Computed values

compound & space group & system & functional & ionisation energy [eV] \\
\hline
Ba2AuP & R3m & (11-20) facet, 6.8 Å film & LDA & 3.3 \\